Calculated properties

| Formula | System | Theory | Remark | Result |
|---|---|---|---|---|
| scission of surface-bound N2 to 2 surface-bound N atoms on the Al/Ir termination of IrAl(110) | - | optB88-vdW//rev-vdW-DF2 | the same calculation in rev-vdW-DF2 missed its lab check; a much lower path may exist | forward barrier Ea,fwd, referenced to the adsorbed reactant 2.84 eV; apparent activation energy relative to the gas-phase reactant 2.29 eV |
| the reaction MoH2Cp2* → MoH2(cyclo[CCHCHCHCH])(Cp)* + H* on Si-terminated tetragonal MoSi2(112) | - | r²SCAN+rVV10//rev-vdW-DF2 | the same calculation in rev-vdW-DF2 missed its lab check; the surface itself rearranges; the barrier may be too low, as DFT didn't follow the whole path; a much lower path may exist | forward barrier Ea,fwd, referenced to the adsorbed reactant 1.29 eV; apparent activation energy relative to the gas-phase reactant -0.16 eV |
| Rh(PF3)3* decomposition to Rh(PF3)2* + PF3* on an Si-terminated MnP-type RhSi(011) slab with axes labelled so that b < a < c | - | rev-vdW-DF2 | this method missed its lab check | forward barrier Ea,fwd, referenced to the adsorbed reactant 0.69 eV |
| the reaction star-C4* → CCC* + C* on Mo(321) | star-C4: three bare carbon atoms around a fourth | optB88-vdW//rev-vdW-DF2 | the same calculation in rev-vdW-DF2 missed its lab check | forward barrier Ea,fwd, referenced to the adsorbed reactant 0.29 eV |
| reaction Rh(acac)(CO)2* → Rh(acac)(CO)* + CO* on Rh(111) precovered with 10.2 H per nm² | 1.57 nm² cell, acac: acetylacetonate | optB88-vdW//rev-vdW-DF2 | the same calculation in rev-vdW-DF2 missed its lab check on clean surfaces' barriers | forward barrier Ea,fwd, referenced to the adsorbed reactant 0.30 eV; apparent activation energy relative to the gas-phase reactant -2.66 eV; transition-state energy relative to that on the clean surface, both referenced to the gas phase 0.36 eV |
| dissociation of adsorbed SiCl3N(CH3)2 into adsorbed SiCl2N(CH3)2 and Cl on the Co/Si-terminated CoSi(100) surface | - | rev-vdW-DF2 | this method missed its lab check; an adsorbed state has a lower form, perhaps behind a barrier; DFT didn't follow the whole path | forward barrier Ea,fwd, referenced to the adsorbed reactant 0.23 eV |
| dissociation step *CH3C(O)CHC(CH2)O → *CH3C(CH)O + *CH2CO on the (111) facet of Cu | - | r²SCAN+rVV10//rev-vdW-DF2 | the same calculation in rev-vdW-DF2 missed its lab check | forward barrier Ea,fwd, referenced to the adsorbed reactant 1.53 eV |
| the reaction CH3CH(CH3)C(CH3)CH3* → CH3C(CH3)C(CH3)CH3* + H* on Ru(10-11) | - | optB88-vdW//rev-vdW-DF2 | the same calculation in rev-vdW-DF2 missed its lab check | forward barrier Ea,fwd, referenced to the adsorbed reactant 0.02 eV |
| breakup of surface-bound CH3NCH into surface-bound CH3NC and H fragments on (021)-oriented, Si-terminated C49 TiSi2 (crystal axes chosen so that a < c < b) | - | RPBE//rev-vdW-DF2 | - | forward barrier Ea,fwd, referenced to the adsorbed reactant 0.96 eV |
| decomposition of surface-bound SiClCH3 to surface-bound SiCH3 and chlorine adatom on Ir(111) | - | RPBE//rev-vdW-DF2 | - | forward barrier Ea,fwd, referenced to the adsorbed reactant 0.17 eV |
| TiCl2* → TiCl* + Cl* on Si-terminated TiSi(210) (b < c < a) | - | rev-vdW-DF2 | this method missed its lab check | forward barrier Ea,fwd, referenced to the adsorbed reactant 1.14 eV |
| SiCl3I* → SiCl3* + I* on the Si-terminated NiSi2(111) surface | - | rev-vdW-DF2 | this method missed its lab check | forward barrier Ea,fwd, referenced to the adsorbed reactant 0.42 eV; apparent activation energy relative to the gas-phase reactant -0.07 eV |
| reaction WH(Cp)* → WH* + (Cp)* on W(110) | - | r²SCAN+rVV10//rev-vdW-DF2 | the same calculation in rev-vdW-DF2 missed its lab check | forward barrier Ea,fwd, referenced to the adsorbed reactant 0.69 eV |
| dissociation of adsorbed AlHI into adsorbed AlH and I on the Al/Sc-terminated Al3Sc(111) surface | - | RPBE//rev-vdW-DF2 | - | forward barrier Ea,fwd, referenced to the adsorbed reactant 0.23 eV |
| decomposition of adsorbed Ni(CH3C(O)CHC(CH2)O)(acac) to adsorbed Ni(acac) and CH3C(O)CHC(CH2)O fragments on NiSi(111) with Ni/Si termination | acac: acetylacetonate | optB88-vdW//rev-vdW-DF2 | the same calculation in rev-vdW-DF2 missed its lab check; close to its periodic image, so may depend on the cell's size; the surface itself rearranges; the barrier may be too low, as DFT didn't follow the whole path | forward barrier Ea,fwd, referenced to the adsorbed reactant 0.64 eV |
| reaction Ti(CH3CH(CH3)O)3N* → Ti(CH3CH(CH3)O)3* + N* on N/Ti-terminated TiN(100) | - | rev-vdW-DF2 | this method missed its lab check; the saddle has no imaginary mode on a rigid slab | forward barrier Ea,fwd, referenced to the adsorbed reactant 2.35 eV |
| SiFCH3* → CH3* + SiF* step on the Si-terminated PtSi(011) surface, indexed with b < a < c | - | RPBE//rev-vdW-DF2 | - | forward barrier Ea,fwd, referenced to the adsorbed reactant 1.31 eV |
| dissociation of adsorbed C2H4 into adsorbed CH2CH and H on the Al/Co-terminated CoAl(110) surface | - | optB88-vdW//rev-vdW-DF2 | the same calculation in rev-vdW-DF2 missed its lab check | forward barrier Ea,fwd, referenced to the adsorbed reactant 0.34 eV; apparent activation energy relative to the gas-phase reactant -0.91 eV |
| decomposition of surface-bound CHCHCHCHCH to surface-bound CHCHCHCHC and hydrogen adatom on Co(0001) | - | RPBE//rev-vdW-DF2 | - | forward barrier Ea,fwd, referenced to the adsorbed reactant 0.37 eV |
| reaction Al(CH3CH(CH2)CH3)(EtCp)* → Al(EtCp)* + CH3CH(CH2)CH3* on Al/Ni-terminated NiAl(110) | - | r²SCAN+rVV10//rev-vdW-DF2 | the same calculation in rev-vdW-DF2 missed its lab check | forward barrier Ea,fwd, referenced to the adsorbed reactant 0.31 eV |
| transfer of one CH3CH(CH2)CH3 ligand from adsorbed Al(CH3CH(CH2)CH3)F2 to the Al-terminated γ-TiAl(110) surface to leave adsorbed AlF2 | - | optB88-vdW//rev-vdW-DF2 | the same calculation in rev-vdW-DF2 missed its lab check; the top lies below the separated reactants or products | forward barrier Ea,fwd, referenced to the adsorbed reactant 0.59 eV; apparent activation energy relative to the gas-phase reactant -1.51 eV |
| surface reaction SiIN(C(CH3)(NCH3))(CH3)(ads) → Me-amd(ads) + SiI(ads) on IrSi(011) (Si termination, b < a < c) | Me-amd: N,N'-dimethylacetamidinate | r²SCAN+rVV10//rev-vdW-DF2 | the same calculation in rev-vdW-DF2 missed its lab check | forward barrier Ea,fwd, referenced to the adsorbed reactant 0.94 eV |
| dissociation of adsorbed N(CH3)2 into adsorbed CH3NCH2 and adsorbed H on the Ru/Si-terminated (110) surface of CsCl-type RuSi | - | optB88-vdW//rev-vdW-DF2 | the same calculation in rev-vdW-DF2 missed its lab check | forward barrier Ea,fwd, referenced to the adsorbed reactant 0.87 eV |
| AlCl2I* → AlClI* + Cl* on the Al-terminated Al3Ti(110) surface | - | optB88-vdW//rev-vdW-DF2 | the same calculation in rev-vdW-DF2 missed its lab check | forward barrier Ea,fwd, referenced to the adsorbed reactant 0.22 eV; apparent activation energy relative to the gas-phase reactant -1.96 eV |
| the reaction AlH2I* → AlHI* + H* on Al-terminated θ-CuAl2(001) | - | rev-vdW-DF2 | this method missed its lab check | forward barrier Ea,fwd, referenced to the adsorbed reactant 0.42 eV; apparent activation energy relative to the gas-phase reactant -1.50 eV |
| Mo(NH3)F6* → MoF6* + NH3* on the Mo/N-terminated β-Mo2N(001) surface | - | r²SCAN+rVV10//rev-vdW-DF2 | the same calculation in rev-vdW-DF2 missed its lab check; may include the slab's own magnetism | forward barrier Ea,fwd, referenced to the adsorbed reactant 1.13 eV |
| CHCHC* → CCHC* + H* on the Al-terminated Al3Ta(110) surface | - | RPBE//rev-vdW-DF2 | a much lower path may exist | forward barrier Ea,fwd, referenced to the adsorbed reactant 1.53 eV |